DFT results

Task: estimate the r²SCAN with HSE06 band edges result for the La_Ba defect in Ba3O6PtZn (R-3c) (defect formation energy minimized over growth conditions) (remark: further charges may be stable).
Answer: formation energy with the Fermi level at midgap 1.22 eV

Task: estimate the r²SCAN with HSE06 band edges result for the V_O defect in Cd2HgO3 (R-3m) (3b lattice site, (x, y, z) = (0, 0, 0.5), host decomposition phases as chemical reservoirs) (remark: further charges may be stable).
Answer: formation energy with the Fermi level at midgap 0.21 eV

Task: estimate the r²SCAN with HSE06 band edges result for interstitial Ti in ZrO2 (P42/nmc) (in the growth that favours it most) (remark: further charges may be stable).
Answer: formation energy with the Fermi level at midgap -1.31 eV

Q: What does r²SCAN with HSE06 band edges give for Cl on O's site in Ba3Sr4O7 (Immm) (site 4j at 0.5 0 0.36, in the growth that favours it most) (remark: further charges may be stable)?
A: The formation energy with the Fermi level at midgap is -0.15 eV.

Task: estimate the r²SCAN with HSE06 band edges result for the Cl_O defect in O2RbY (R-3m) (defect formation energy minimized over growth conditions) (remark: further charges may be stable).
Answer: formation energy with the Fermi level at midgap 1.52 eV

Task: estimate the r²SCAN with HSE06 band edges result for the H_i defect in Cd3MgO4 (Pmmm) (defect formation energy minimized over growth conditions).
Answer: formation energy with the Fermi level at midgap 0.06 eV

Task: estimate the r²SCAN with HSE06 band edges result for interstitial Ge in Li2GeO3 (Cmc21) (in the growth that favours it most) (remark: further charges may be stable).
Answer: formation energy with the Fermi level at midgap 2.53 eV

Q: What does r²SCAN with HSE06 band edges give for La on Ba's site in Ba2LaTaO6 (C2/m) (in the growth that favours it most) (remark: further charges may be stable)?
A: The formation energy with the Fermi level at midgap is -0.79 eV.